Calculations on the gas-phase reaction Mo(N(CH3)2)4 → MoH(N(CH3)2)3 + CH3NCH2 with r²SCAN-D4//PBE0-D3(BJ) (remark: not checked against measurements; a ground state's spin is unsure) yield a ΔH_298K of reaction of 171.0 kJ mol⁻¹.

Calculations on the reaction SiMe2(C2H4CF3)(NMe2) → SiMe2(C2H4CF3)* + NMe2* (SiMe2(C2H4CF3)(NMe2) = (dimethylamino)dimethyl(3,3,3-trifluoropropyl)silane) on bare copper(111) (A = 0.88 nm², P = 10 Pa) with transition-state theory on r²SCAN+rVV10 (remark: this method missed its lab check on sticking probabilities; crowded by its periodic images; with estimated vibrations) yield a log10 of the attempt frequency for reaction from the adsorbed state in s⁻¹ at 250 °C of 13.4 and a log10 of the forward rate constant from the adsorbed state (s⁻¹) at 250 °C of -3.3.

With scalar-relativistic r²SCAN, we obtain for an isolated system of one neutral aluminum atom and one neutral rhenium atom (different orbitals for different spins, lowest state found) (remark: spin-contaminated, so the true ground state's may differ) a net number of unpaired spins at a separation of 0.7 Å of 0.00, a net number of unpaired spins at a separation of 0.8 Å of 0.00 and a net number of unpaired spins at a separation of 2.2 Å of 4.

Calculations on RuO4 adsorbed on a full inhibitor layer of acetic acid (bound by AcOH → C2H3O2* + ½ H2; 7.6 per nm²), less one molecule per cell, on bare ruthenium(0001) (A = 1.57 nm², P = 10 Pa) with transition-state theory on r²SCAN+rVV10 (remark: not checked against measurements; with estimated vibrations) yield a log10 of the equilibrium fractional coverage of the molecular (non-dissociated) precursor state at 250 °C, ignoring its reactions of 0.0.

Calculations on As-doped Si3Ge (P-4m2, 1.5×10²¹ cm⁻³, 4.17% of Si sites substituted) (ordered alloy, periodic array of neutral dopants, site beside 2 Si and 2 Ge, at the undoped r2SCAN lattice, site symmetry mm2, no spin-orbit coupling) with r2SCAN (remark: not checked against measurements; another form is close in energy, and other methods may prefer it) yield a VBM shift upon doping, with host-core alignment of -0.099 eV, an unfolded spectral weight of the valence band maximum of 98 %, a projection of the VBM state onto As of 3.2 %, a ΔE_CBM (doped minus undoped, host cores aligned) of -0.065 eV, a band-unfolding weight of the CBM state of 98 % and a proportion of the CBM wavefunction residing on As of 2.8 %.

Calculations on MoOI on Mo(111) with rev-vdW-DF2 yield a shortest Mo(adsorbate)–Mo(surface) bond length of 2.51 Å, a minimum adsorbate–surface I–Mo distance of 2.86 Å, a minimum adsorbate–surface O–Mo distance of 1.94 Å, a Mo–I bond length in the adsorbate of 2.91 Å and a Mo–O bond length in the adsorbate of 1.92 Å.

With HSE06 on r²SCAN geometries, we obtain for a Zn atom (bonded to 4 O; 3.87 Å from the defect) at an O vacancy (charge 0; the missing O was bonded to 3 In and 1 Zn; nearest metals In at 1.5 Å, Zn at 1.8 Å, In at 2.3 Å, In at 2.9 Å and Zn at 3.3 Å) in In-Ga-Zn oxide (amorphous, 5:1:6 metal atomic ratio) (remark: such values missed their lab check; a learned potential made the glass) a zinc-67 quadrupolar coupling C_Q of -13.1 MHz.

Calculations on the reaction Ta-N + HF → Ta-F + H-N of one molecule with one Ta-N bond in amorphous Ta3N5 (at one 2.07 Å bond picked as typical, with the attacked Ta bonded to 5 N, and the leaving N to 3 Ta at angles of 103° and 121° to the bond) with rev-vdW-DF2 on r²SCAN+rVV10 geometries (remark: the same calculation in r2SCAN+rVV10 missed its lab check on reaction energies; a learned potential made the glass; other bonds change too; the search is unsure in glasses with a metal; the molecule splits at another bond first; the attacked bond doesn't fully break) yield a reaction energy ΔE referenced to the isolated molecule and the bare glass, negative if favorable of -0.52 eV.